DFT results

| formula | symmetry | system | experiment | method | remark | calculated VBM–CBM gap [eV] |
|---|---|---|---|---|---|---|
| SrPd2GaSi | P4/nmm, no. 129 | - | - | AM05 | - | 0.00 |
| IrSn2 | Fm-3m, no. 225 | - | band gap = 0 eV (a metal, no gap) | mBEEF | - | 0.00 |
| zinc-blende SiSn | - | - | - | DFT (PBEsol) | - | 0.46 |
| Au3InSb2 | I4/mmm, no. 139 | - | - | DFT (PBEsol) | - | 0.00 |
| zeta-Fe2N-type tungsten semicarbide | - | - | band gap = 0 eV (orthorhombic, metallic, no gap) | OFR2 | - | 0.00 |
| TaMoIr4Co2 | Pm | 1 + 1 superlattice | - | BEEF-vdW | - | 0.00 |
| Nb2WAl | P4/mmm, no. 123 | - | - | DFT (LDA) | - | 0.00 |
| SrAuBi | P63mc, no. 186 | - | - | N12-SX | - | 0.00 |
| Cs2Pb2AsP | R3m, no. 160 | 1/1 superlattice | - | TASK | - | 1.05 |
| NbMo2 | P-3m1, no. 164 | - | - | rev-vdW-DF2 | - | 0.00 |
| Al2SeSBr2 | Pm, no. 6 | - | - | HSE06+D3 | - | 3.62 |
| Ba2SrBi2 | P-3m1, no. 164 | - | - | HSE03 | - | 0.46 |
| Li3AgH4Se2S2 | P1 | 1 + 1 superlattice | - | HSEsol | - | 3.46 |
| CsRbZn2SbP | P-3m1, no. 164 | 2/2 superlattice | - | DFT (r2SCAN) | - | 0.00 |
| SrPd2Al | Pmmn, no. 59 | - | - | DFT (r2SCAN) | - | 0.00 |
| Co2AgAl | P4/mmm, no. 123 | - | - | DFT (r2SCAN) | doubtful: it relaxed to a cell whose proportions differ from the given one's by over 8% | 0.00 |